DFT results

When Ir_i in amorphous Zr41Si11N48 (relaxed from the largest voids, site-averaged) is calculated with RPBE on r²SCAN geometries (remark: the same calculation in r2SCAN missed its lab check; a learned potential made the glass; single hops understate the barrier to diffusion), the barrier of the easiest single hop is 1.22 eV and the solution energy at the easiest hop's saddle (against bulk Ir) is 1.24 eV.
When Au_i in amorphous WN (relaxed from the largest voids, site-averaged) is calculated with RPBE on r²SCAN geometries (remark: the same calculation in r2SCAN missed its lab check; a learned potential made the glass; the glass settled further at some sites; some hops end in hardly any well; single hops understate the barrier to diffusion), the barrier of the easiest single hop is 1.62 eV and the solution energy at the easiest hop's saddle (against bulk Au) is 2.94 eV.
When Nb_i in amorphous WN (relaxed from the largest voids, site-averaged) is calculated with PBEsol on r²SCAN geometries (remark: the same calculation in r2SCAN missed its lab check; a learned potential made the glass; single hops understate the barrier to diffusion), the barrier of the easiest single hop is 1.36 eV and the solution energy at the easiest hop's saddle (against bulk Nb) is 0.03 eV.
We ran DFT (r2SCAN) on Si_i in amorphous Ta50Si20N30 (relaxed from the largest voids, site-averaged) (remark: this method missed its lab check; a learned potential made the glass; the glass settled further at some sites; single hops understate the barrier to diffusion) and found that its barrier of the easiest single hop is 1.37 eV and its solution energy at the easiest hop's saddle (against bulk Si) is 2.06 eV.
When an extra Cu atom in amorphous Zr61Ni39 (relaxed from the largest voids, mean over sites) is calculated with DFT (r2SCAN) (remark: this method missed its lab check; a learned potential made the glass; some hops end in hardly any well; single hops understate the barrier to diffusion), the barrier of the easiest single hop is 0.54 eV.
When Cu_i in amorphous W4N (relaxed from the largest voids, site-averaged) is calculated with PBEsol on r²SCAN geometries (remark: the same calculation in r2SCAN missed its lab check; a learned potential made the glass; the glass settled further at some sites; single hops understate the barrier to diffusion), the barrier of the easiest single hop is 1.59 eV and the solution energy at the easiest hop's saddle (against bulk Cu) is 2.68 eV.
When an extra Rh atom in amorphous Ta39Al14N47 (relaxed from the largest voids, mean over sites) is calculated with PBEsol on r²SCAN geometries (remark: the same calculation in r2SCAN missed its lab check; a learned potential made the glass; a lower path may be missing; single hops understate the barrier to diffusion), the barrier of the easiest single hop is 1.31 eV and the solution energy at the easiest hop's saddle (against bulk Rh) is 1.94 eV.
When an extra Al atom in amorphous Ni50Ta50 (relaxed from the largest voids, mean over sites) is calculated with DFT (r2SCAN) (remark: this method missed its lab check; a learned potential made the glass; single hops understate the barrier to diffusion), the barrier of the easiest single hop is 1.13 eV.
We ran PBEsol on r²SCAN geometries on Rh_i in amorphous Cu50Zr50 (relaxed from the largest voids, site-averaged) (remark: the same calculation in r2SCAN missed its lab check; a learned potential made the glass; other atoms move most in some hops; single hops understate the barrier to diffusion) and found that its barrier of the easiest single hop is 0.80 eV.
We ran RPBE on r²SCAN geometries on Ti_i in amorphous Cu50Ta50 (relaxed from the largest voids, site-averaged) (remark: the same calculation in r2SCAN missed its lab check; a learned potential made the glass; some hops end in hardly any well; single hops understate the barrier to diffusion) and found that its barrier of the easiest single hop is 1.23 eV.
When vanadium interstitial in amorphous Ta4N5 (relaxed from the largest voids, site-averaged) is calculated with RPBE on r²SCAN geometries (remark: the same calculation in r2SCAN missed its lab check; a learned potential made the glass; the electronic state varies in some hops; the glass settled further at some sites; single hops understate the barrier to diffusion), the barrier of the easiest single hop is 1.01 eV and the solution energy at the easiest hop's saddle (against bulk V) is 1.02 eV.
We ran DFT (r2SCAN) on Hf_i in amorphous TiN (relaxed from the largest voids, site-averaged) (remark: this method missed its lab check; a learned potential made the glass; the glass settled further at some sites; single hops understate the barrier to diffusion) and found that its barrier of the easiest single hop is 1.96 eV and its solution energy at the easiest hop's saddle (against bulk Hf) is 1.09 eV.
When Ir_i in amorphous Ti37Al27C36 (relaxed from the largest voids, site-averaged) is calculated with RPBE on r²SCAN geometries (remark: the same calculation in r2SCAN missed its lab check; a learned potential made the glass; single hops understate the barrier to diffusion), the barrier of the easiest single hop is 0.81 eV and the solution energy at the easiest hop's saddle (against bulk Ir) is -0.55 eV.
We ran DFT (r2SCAN) on Ag_i in amorphous TaN (relaxed from the largest voids, site-averaged) (remark: this method missed its lab check; a learned potential made the glass; the glass settled further at some sites; single hops understate the barrier to diffusion) and found that its barrier of the easiest single hop is 2.92 eV and its solution energy at the easiest hop's saddle (against bulk Ag) is 4.57 eV.
We ran DFT (r2SCAN) on Au_i in amorphous Ta4N5 (relaxed from the largest voids, site-averaged) (remark: this method missed its lab check; a learned potential made the glass; the glass settled further at some sites; single hops understate the barrier to diffusion) and found that its barrier of the easiest single hop is 2.38 eV and its solution energy at the easiest hop's saddle (against bulk Au) is 3.39 eV.
When Pd_i in amorphous Ta50Si20N30 (relaxed from the largest voids, site-averaged) is calculated with RPBE on r²SCAN geometries (remark: the same calculation in r2SCAN missed its lab check; a learned potential made the glass; the glass settled further at some sites; single hops understate the barrier to diffusion), the barrier of the easiest single hop is 1.43 eV and the solution energy at the easiest hop's saddle (against bulk Pd) is 1.25 eV.
We ran RPBE on r²SCAN geometries on B_i in amorphous TaN (relaxed from the largest voids, site-averaged) (remark: the same calculation in r2SCAN missed its lab check; a learned potential made the glass; single hops understate the barrier to diffusion) and found that its barrier of the easiest single hop is 0.99 eV and its solution energy at the easiest hop's saddle (against bulk B) is 1.57 eV.
When Rh_i in amorphous Ta50Si20N30 (relaxed from the largest voids, site-averaged) is calculated with RPBE on r²SCAN geometries (remark: the same calculation in r2SCAN missed its lab check; a learned potential made the glass; the glass settled further at some sites; single hops understate the barrier to diffusion), the barrier of the easiest single hop is 1.22 eV and the solution energy at the easiest hop's saddle (against bulk Rh) is 0.54 eV.
When Ir_i in amorphous WSi2 (relaxed from the largest voids, site-averaged) is calculated with DFT (r2SCAN) (remark: this method missed its lab check; a learned potential made the glass; other atoms move most in some hops; some hops don't start from their lowest state; single hops understate the barrier to diffusion), the barrier of the easiest single hop is 1.47 eV and the solution energy at the easiest hop's saddle (against bulk Ir) is -0.13 eV.
We ran DFT (r2SCAN) on Rh_i in amorphous Ni60Nb40 (relaxed from the largest voids, site-averaged) (remark: this method missed its lab check; a learned potential made the glass; other atoms move most in some hops; single hops understate the barrier to diffusion) and found that its barrier of the easiest single hop is 1.28 eV.
We ran PBEsol on r²SCAN geometries on Ir_i in amorphous Ta40W35Si25 (relaxed from the largest voids, site-averaged) (remark: the same calculation in r2SCAN missed its lab check; a learned potential made the glass; other atoms move most in some hops; the glass settled further at some sites; single hops understate the barrier to diffusion) and found that its barrier of the easiest single hop is 1.26 eV and its solution energy at the easiest hop's saddle (against bulk Ir) is 0.88 eV.
When Ir_i in amorphous Ti38B25N37 (relaxed from the largest voids, site-averaged) is calculated with PBEsol on r²SCAN geometries (remark: the same calculation in r2SCAN missed its lab check; a learned potential made the glass; other atoms move most in some hops; the glass settled further at some sites; single hops understate the barrier to diffusion), the barrier of the easiest single hop is 1.87 eV and the solution energy at the easiest hop's saddle (against bulk Ir) is 1.64 eV.